Simulation summary

compound; case; functional; remark; core-level C 1s binding-energy shift (relative to C bonded to H, 2 C and Zr in gaseous ZrCp(NMe2)3) [eV]
clean monoclinic ZrO2(-111) surface; "C atom (bonded to H, 2 C and Zr; one of 5 alike) of intact adsorbed ZrCp(NMe2)3, adsorbed at a surface density of 0.75 × 10¹⁴ per cm²"; HSE06 ΔSCF on r²SCAN+rVV10 geometries; not checked against measurements; 0.28